Simulation summary

the gas-phase dissociative electron attachment e⁻ + TiCl3(NSi2H6) → TiCl3 + NSi2H6⁻ was studied in CCSD(T)//ωB97X-D3(BJ) (remark: not checked against measurements; some of this molecule's thresholds have a large triples correction), where its Eth (thermochemical, 0 K) equals 1.03 eV.
Within PBE0-D3(BJ)//ωB97X-D3(BJ), the gas-phase ion-pair formation e⁻ + BCl(NMe2) → BCl⁻ + NMe2⁺ (rearranged) + e⁻ (remark: not checked against measurements) is found to have an Eth (thermochemical, 0 K) of 9.66 eV.